Computed values

[HSE] Ag4ZnIn2 [C2/m], (100) surface, 17.4 Å film (remark: doubtful): work function φ = 3.92 eV
[DFT-LDA] Y2ZrP3 [I4/mmm], (100) surface, 5.8 Å film: work function φ = 4.03 eV
[HSE] tetragonal Hf1 N5 Y4 [I4/m], (110) slab, 16.0 Å film: work function φ = 1.89 eV
[HSE] tetragonal Au4 Ru1 Sc5 [P4/mmm], (101) slab, 12.9 Å film: work function φ = 3.62 eV
[GGA-PBEsol] cubic Mo1 Ti1 V2 [Fm-3m], (110) slab, 4.3 Å film: work function φ = 4.37 eV
[HISS] monoclinic N1 O1 Sc2 [C2/c], (001) slab, 8.9 Å film: work function φ = 1.80 eV
[r²SCAN] MgY2Ag, (110) film, about 10 Å thick, with Cd for the outermost Ag: work function φ = 3.71 eV
[r²SCAN] Mn2Ag2AlS6, (010) film, about 10 Å thick (on the ordered crystal's own axes), with Te for the outermost S: work function φ = 5.08 eV
[HSE] tetragonal As2 Mn1 Pd1 Sr1 [I-4m2], (100) slab, 4.2 Å film: work function φ = 4.73 eV
[EV93] monoclinic Mo8 Ta1 W2 [C2/m], (110) slab, 12.4 Å film: work function φ = 3.49 eV
[HISS] Sc2SbTe [R-3m], (11-20) surface, 8.2 Å film: work function φ = 3.56 eV
[HISS] tetragonal Ag1 Ba4 In1 [P4/mmm], (101) slab, 15.9 Å film: work function φ = 2.27 eV
[HSE] tetragonal Ga3 Ir2 Pd1 [P4/mmm], (110) slab, 6.2 Å film: work function φ = 4.81 eV
[r2SCAN+D3(BJ)-ATM] Sr2MgZn [Fm-3m], (110) surface, 5.6 Å film: work function φ = 2.79 eV
[AM05] tetragonal Ge2 Hf1 Sc2 [P4/mbm], (100) slab, 3.6 Å film: work function φ = 2.97 eV
[GGA-PBEsol] orthorhombic Co2 Ge1 N1 Sr1 [Cmcm], (100) slab, 7.8 Å film: work function φ = 3.75 eV
[HSE] tetragonal Al1 Ta2 [I41/amd], (001) slab, 12.9 Å film: work function φ = 4.58 eV
[GGA-PBEsol] orthorhombic Ag2 Au1 [Immm], (100) slab, 7.1 Å film: work function φ = 4.57 eV
[HSE] orthorhombic Fe1 Ni1 Ti4 [Cmmm], (010) slab, 14.3 Å film (remark: doubtful): work function φ = 4.04 eV
[GGA-PBEsol] Ag1 Cu1 W1, thin film exposing the (100) face, about 11 Å thick, with Au for the outermost Ag: work function φ = 4.70 eV
[GGA-PBEsol] tetragonal Cu2 Ga2 Y1 [P4/nmm], (100) slab, 8.1 Å film: work function φ = 4.14 eV
[HSE] tetragonal Al5 Ni3 Pt2 [P4/mmm], (110) slab, 4.2 Å film: work function φ = 4.92 eV
[r²SCAN] rhombohedral Au1 Bi4 Pd2 [R-3m], (10-11) slab, 7.8 Å film: work function φ = 4.20 eV
[GGA-PBEsol] ScNiSn [Pnma], (100) surface, 6.6 Å film (remark: doubtful: this method may have relaxed the cell to another structure than the given one): work function φ = 4.19 eV